Computed values

Compound; Space group; Case; Theory; Result
Sc7Ge2Te2; Imm2; +0.75% uniaxial deformation along [001]; PBEsol; average volume per atom 21.7 A^3/atom
La2SiBr2; P-3m1; -; rev-vdW-DF2; "elastic stiffness constant C33 26.30 GPa; elastic stiffness constant C44 11.32 GPa; VRH Poisson's ratio 0.264"
LiAgAl2Se4; I-42m; -; BLYP; average volume per atom 25.9 A^3/atom
Sr4Zr3O10; I4/mmm; -; r2SCAN; "cell parameter a 4.145 Å; c-axis lattice parameter 29.27 Å; density ρ 5.177 g/cm³; mean NN distance 2.211 Å; shortest Zr–neighbor distance in the first coordination shell 2.073 Å; maximum first-shell bond length around zirconium 2.103 Å"
Ga6AlNSb6; Imm2; -; HISS; average volume per atom 25.1 A^3/atom
HfSn4S4Se6; P3m1; +2% biaxial strain parallel to (0001); DD-RSH-CAM; "computed direct band gap 1.813 eV; median optical transition energy 5.431 eV"
V3S2Se4; P3m1; with the lattice vectors of Mo3S2Se4; r2SCAN+D3(BJ); "near-Fermi-level density of states (DOS, window half-width ≈ 0.2 eV) 0.139 states/eV per atom; largest on-site spin moment 1.086 μ_B"
MgPb3SnS5; R3m; -; r2SCAN; harmonic average of the effective mass of holes over crystal directions 0.190 m_e